{"formula": "BaYCo4O7", "sg": "Cc", "xc": "DFT-HSE06", "calculated Eg^dir [eV]": 1.88}